Simulation summary

| Compound | System | Theory | Remark | Ga 1s binding energy shift without final-state effects, relative to the Ga average in the defect-free film [eV] | Initial-state gallium 1s core-electron binding energy minus that of the same atom without the defect [eV] |
|---|---|---|---|---|---|
| low-density non-crystalline InGaZnO4 (mass density 4.75 g/cm³) | Ga atom (bonded to 4 O; 3.23 Å from the defect) at an O vacancy (charge +2; the missing O was bonded to 3 In; nearest metals In at 2.3 Å, In at 2.5 Å, In at 2.7 Å, Ga at 3.2 Å and Ga at 3.6 Å) | r2SCAN | not checked against measurements; a learned potential made the glass; without the cell's charged background, about 0.2 eV higher per unit of positive charge; with the core hole its sign may differ | 0.10 | 0.03 |